Simulation summary

Within r2SCAN, SrZrO3 (Pnma) is found to have a Wulff-averaged surface energy of 1.30 J m-2, a percentage area of the main crystallographic form in the equilibrium habit of 40 %, an equilibrium morphology flatness of 1, an elongation of the crystal's equilibrium form of 1.02, an ECS sphericity of 0.94 and a nanoparticle formation energy (size 5 nm) of -3.448 eV/atom.